According to DFT (r2SCAN), tetragonal Hf$_2$Rh$_2$Au (101) [No. 127] (d$_{slab}$ = 10.3 Å) has a workfunction of 3.73 eV.
At the hybrid DFT (HSE06) level, cubic LaYCu$_2$ (110) [No. 225] (d$_{slab}$ = 7.5 Å) (remark: doubtful: it includes the strain energy of another functional's geometry) shows a surface energy of 0.97 J/m^2.
According to rev-vdW-DF2, trigonal Hf$_3$S$_4$Te$_2$ [No. 156] has a mean density of states in a window of roughly ±0.4 eV centred on E$_F$ of 0.216 states/eV per atom.
According to DFT (PBEsol), orthorhombic TaPd$_6$Cu$_5$ (010) [No. 65] (d$_{slab}$ = 17.6 Å) has a surface energy of 1.75 J/m^2.